First-principles data

| crystal | space group | system | method | hole mass (harmonic mean over directions) [m_e] |
|---|---|---|---|---|
| trigonal Ca2In2S5 | P-3m1, #164 | two-dimensional crystal, 2 ML | LDA | 0.467 |